DFT results

According to r²SCAN+rVV10, the band of the bend of IrH bonded to 9 Ir and Si (one mode per cell) at the reacting site after the step SiH2Cl* → SiH2* + Cl* (earlier: SiH2Cl2 dissociates at its bond to Cl) on bare Ir(111) (1.0 nm² cell) (remark: such values missed their lab check in r2SCAN+rVV10; one H had left the Si atom beforehand, which the equation doesn't show; the product may have lower forms) has a harmonic wavenumber of 379 cm-1 and a harmonic wavenumber with D in place of H of 268 cm-1.